1. monoclinic hafnia, C-Mg pair (C_O–Mg_Hf), charge 0, spin 1, on the O site with 3 Hf at a mean 2.08 Å, about C1 symmetry, nucleus: Hf with 6 O at 2.09 to 2.18 Å and 1 C at 2.34 Å, 2.34 Å from the atom with the most spin: PBEsol on HSE06 geometries (remark: the ground state is unsure) net spin on the atom (in its Voronoi cell) 0.089 electrons
2. diamond cubic silicon, Be in an interstitial position (Be_i), charge +1, spin 1/2, about D3d symmetry, nucleus: Si with 4 Si at 2.35 to 2.36 Å, 5.92 Å from the atom with the most spin, mean of 2 alike: DFT-HSE06 net spin on the atom (in its Voronoi cell) 0.007 electrons, net s spin on the atom (in its PAW sphere) 0.001 electrons, net p spin on the atom (in its PAW sphere) 0.002 electrons
3. hexagonal lanthana, Hf-Sr pair (Hf_La–Sr_La), charge +1, spin 1/2, about C1 symmetry, nucleus: La with 7 O at 2.34 to 2.80 Å, 2.8 Å from the atom with the most spin: DD-PBE0 on HSE06 geometries (remark: a lower, rearranged state exists) net spin on the atom (in its Voronoi cell) -0.007 electrons
4. 4H-silicon carbide (space group P63mc), Be dopant on a C site (Be_C), 4H polytype, charge +1, spin 3/2, on the quasi-cubic site of C, about C3v symmetry, nucleus: Si with 4 C at 1.87 to 1.90 Å, 4.76 Å from the atom with the most spin, mean of 3 alike: DD-PBE0 on HSE06 geometries (remark: this charge is never the stable one) net spin on the atom (in its Voronoi cell) 0.016 electrons